Simulation summary

Al4In2Te3Se3, freestanding sheet | DFT (PBEsol) (remark: doubtful) | E_vac − E_CBM: 3.72 eV
CdTiBr6, freestanding sheet | HSE03 | E_vac − E_CBM: 5.24 eV
rhombohedral GeBiInTe4 (R3m), freestanding sheet, 1 layer | PBE+rVV10L (remark: doubtful) | E_vac − E_CBM: 4.59 eV
orthorhombic WMoSe4 (Pmma), freestanding sheet, 2 layers | HSE06@PBE | E_vac − E_CBM: 3.55 eV
LaBO3 (Pnma), (010) surface, 10.2 Å film | PBE+D3 | E_vac − E_CBM: 2.33 eV
cubic K2SiF6 (Fm-3m), (110) surface, 5.7 Å film | DFT (PBEsol) | E_vac − E_CBM: 1.34 eV
tetragonal hafnium(IV) oxide(100) (P42/nmc), 3.6 Å film | DFT (PBE) | E_vac − E_CBM: 2.25 eV [experiment: HfO2 (phase not stated): electron affinity 2.5 eV]
beta-gallium sesquioxide(110) (C2/m), 9.0 Å film | DFT (PBEsol) (remark: doubtful: the cells may differ in a second way, such as a distortion that only some of them made, so their differences needn't come from the stated change) | E_vac − E_CBM: 5.11 eV [experiment: Ga2O3 (C2/m): electron affinity 4 eV]
rhombohedral Cd4SSeTe2(11-20) (R3m), 11.0 Å film | hybrid DFT (HSE06) | E_vac − E_CBM: 3.94 eV
α-Al2O3 (R-3c), (0001) surface, 4.4 Å film | DFT (PBEsol) | E_vac − E_CBM: 2.20 eV [experiment: Al2O3 (phase not stated): electron affinity 1.35 eV]
high-temperature clinoenstatite (magnesium metasilicate) (C2/c), (001) surface, 4.9 Å film | PBE+D3 | E_vac − E_CBM: 2.21 eV
rock-salt AgCl (Fm-3m), (110) surface, 9.6 Å film | DFT (PBEsol) | E_vac − E_CBM: 4.67 eV [experiment: AgCl (Fm-3m): electron affinity 3 eV]